DFT results

DFT (PBEsol) predicts that charge-compensated Ga-doped tetragonal Hf0.5Zr0.5O2 (P42/nmc) with Ga on 12.5% of cation sites and vacancies on 3.12% of O sites (Hf14Zr14Ga4O62 SQS supercell, one configuration, matched to the polar phase's (111) plane at 0% biaxial strain, own lowest-energy orientation) (remark: the same calculation in r2SCAN+rVV10 missed its lab check; the tetragonal cell is distorted, and is tetragonal only on average) has a relative energy with respect to the ferroelectric Pca2_1 film of -26.7 meV per formula unit.

HSE06 on r2SCAN+rVV10 geometries predicts that monoclinic (P21/c) Hf0.5Zr0.5O2 (clamped to the polar phase's (011) plane at -1% biaxial strain, in its own lowest orientation, one quasi-random Hf16Zr16O64 cell) (remark: not checked against measurements) has a relative energy with respect to the ferroelectric Pca2_1 film of -18.9 meV per formula unit.

r2SCAN meta-GGA gives charge-compensated Ca-doped tetragonal ZrO2 (P42/nmc) with Ca on 6.25% of cation sites and vacancies on 3.12% of O sites (Zr30Ca2O62 SQS supercell, one configuration, matched to the polar phase's (001) plane at 0% biaxial strain, own lowest-energy orientation) (remark: the same calculation in r2SCAN+rVV10 missed its lab check; the polar phase is strongly distorted; the tetragonal cell is distorted, and is tetragonal only on average) a relative energy with respect to the ferroelectric Pca2_1 film of -4.0 meV per formula unit.

r2SCAN meta-GGA gives gadolinium-doped HfO2, monoclinic P21/c polymorph, 6.25% cation-site substitution, 1.56% of O sites vacant as compensation (Hf30Gd2O63 SQS supercell, one configuration, matched to the polar phase's (001) plane at 0% biaxial strain, own lowest-energy orientation) (remark: not checked against measurements) a relative energy with respect to the ferroelectric Pca2_1 film of -36.2 meV per formula unit.

DFT-LDA gives yttrium-doped ZrO2, monoclinic P21/c polymorph, 12.5% cation-site substitution, 3.12% of O sites vacant as compensation (Zr28Y4O62 SQS supercell, one configuration, matched to the polar phase's (001) plane at 0% biaxial strain, own lowest-energy orientation) (remark: not checked against measurements; a more distorted form of the stress-free polar phase is lower) a relative energy with respect to the ferroelectric Pca2_1 film of -25.7 meV per formula unit.

r2SCAN+rVV10 gives polar orthorhombic (Pca21) ZrO2 with Ce on 6.25% of the cation sites (clamped to the polar phase's (111) plane at +1% biaxial strain, in its own lowest orientation, one quasi-random Zr30Ce2O64 cell) (remark: not checked against measurements) a relative energy with respect to the ferroelectric Pca2_1 film of 0.0 meV per formula unit.

r2SCAN meta-GGA gives gallium-doped ZrO2, monoclinic P21/c polymorph, 6.25% cation-site substitution, 1.56% of O sites vacant as compensation (Zr30Ga2O63 SQS supercell, one configuration, matched to the polar phase's (001) plane at +2% biaxial strain, own lowest-energy orientation) (remark: not checked against measurements) a relative energy with respect to the ferroelectric Pca2_1 film of -72.9 meV per formula unit.

HSE06 on r2SCAN+rVV10 geometries predicts that HfO2 (Pca2₁) doped with Ti at 6.25% of the cation sublattice (Hf30Ti2O64 SQS supercell, one configuration, matched to the polar phase's (001) plane at +2% biaxial strain, own lowest-energy orientation) (remark: not checked against measurements) has a relative energy with respect to the ferroelectric Pca2_1 film of -9.8 meV per formula unit.

HSE06 on r2SCAN+rVV10 geometries gives t-phase Hf0.5Zr0.5O2 (space group P42/nmc) with 12.5 cation% Ti (Hf14Zr14Ti4O64 SQS supercell, one configuration, matched to the polar phase's (111) plane at -2% biaxial strain, own lowest-energy orientation) (remark: the same calculation in r2SCAN+rVV10 missed its lab check; the tetragonal cell is distorted, and is tetragonal only on average) a relative energy with respect to the ferroelectric Pca2_1 film of -14.9 meV per formula unit.

r2SCAN meta-GGA predicts that charge-compensated In-doped tetragonal ZrO2 (P42/nmc) with In on 6.25% of cation sites and vacancies on 1.56% of O sites (Zr30In2O63 SQS supercell, one configuration, matched to the polar phase's (111) plane at +2% biaxial strain, own lowest-energy orientation) (remark: the same calculation in r2SCAN+rVV10 missed its lab check; the tetragonal cell is distorted, and is tetragonal only on average) has a relative energy with respect to the ferroelectric Pca2_1 film of 2.6 meV per formula unit.

HSE06 on r2SCAN+rVV10 geometries predicts that Hf0.5Zr0.5O2:Mg (Pca2₁, 6.25% cation-site substitution, 3.12% of O sites vacant for charge balance) (Hf15Zr15Mg2O62 SQS supercell, one configuration, matched to the polar phase's (001) plane at -2% biaxial strain, own lowest-energy orientation) (remark: not checked against measurements) has a relative energy with respect to the ferroelectric Pca2_1 film of -29.0 meV per formula unit.

r2SCAN meta-GGA predicts that charge-compensated Er-doped tetragonal ZrO2 (P42/nmc) with Er on 6.25% of cation sites and vacancies on 1.56% of O sites (Zr30Er2O63 SQS supercell, one configuration, matched to the polar phase's (111) plane at 0% biaxial strain, own lowest-energy orientation) (remark: the same calculation in r2SCAN+rVV10 missed its lab check) has a relative energy with respect to the ferroelectric Pca2_1 film of 6.1 meV per formula unit.